DFT results

A nanosheet of ZrSe$_2$ was studied in r2SCAN, where its E$_{vac}$ − E$_{CBM}$ equals 5.1 eV.
A nanosheet of PbO (+2% uniaxial strain along a shortest lattice vector) was studied in rev-vdW-DF2, where its E$_{vac}$ − E$_{CBM}$ equals 2.2 eV.